First-principles data

Q: What does SevenNet-0 (machine-learned potential) give for Sn3Ge (C2/m) (remark: doubtful: it relaxed to a cell whose proportions differ from the given one's by over 8%)?
A: The atomic volume is 26.6 Å3/atom.

Task: estimate the DFT (LDA) result for AgCo2Ni (P4mm).
Answer: magnetic moment per atom 0.93 μ_B/atom